First-principles data

transition-state theory on r2SCAN+rVV10 run on Rh(111) (clean surface), reaction Ru(EtCp)2 → C14H17Ru* + H* (by C-H scission; Ru(EtCp)2 = bis(ethylcyclopentadienyl)ruthenium) at a full inhibitor layer of aniline (bound by aniline → C6H6N* + ½ H2; 3.0 per nm²), 0.99 nm² periodic slab, gas held at 10 Pa (remark: not checked against measurements; crowded by its periodic images; r2SCAN+rVV10's magnetism here may be an artefact; with estimated vibrations) finished: Arrhenius activation energy referenced to the adsorbed state at 250 °C = 1.72 eV, log10(A / s⁻¹) for the reaction from the adsorbed state at 250 °C = 13.0, log k (base 10, k in s⁻¹) for the surface reaction from the adsorbed state at 250 °C = -3.5
transition-state theory on HSE06-D3(BJ)//r2SCAN+rVV10 run on amorphous Al2O3 surface bearing 7.2 OH groups per nm², reaction butanal → butanal* (bound by its C and its O, with one of the surface's OH pulled off it and onto the C in the product's settled form), 1.11 nm² periodic slab, gas held at 10 Pa (remark: r2SCAN+rVV10 missed its lab check on sticking probabilities; includes a surface proton's move; one patch of a glass that a learned potential made; the slab has a lower form) finished: Arrhenius activation energy referenced to the adsorbed state at 250 °C = 1.40 eV, log k (base 10, k in s⁻¹) for the surface reaction from the adsorbed state at 250 °C = -1.8, log10(r_fwd / s⁻¹) per site at 250 °C, reverse reaction neglected = -5.5